DFT results

Compound	Space group	Theory	Reflectance (450 nm) [%]	Reflectance (550 nm) [%]	Reflectance (633 nm) [%]	Reflectance (650 nm) [%]
Cu2Si	I4_1/amd	r²SCAN	59	63	70	70
La3Pd8Zn	R3m	r²SCAN	50	50	50	51
NiCa2As2	C2/m	r²SCAN	40	39	39	39
Rh2LaSi2	I4/mmm	r²SCAN	43	43	47	47
Pd4VTi5	P4/mmm	r²SCAN	46	52	57	59
SrPt2SnGe	P4/nmm	r²SCAN	54	59	62	63
NiZr2N	Cmcm	r²SCAN	48	52	56	56
Mn2WV6	C2/m	r²SCAN	58	61	60	61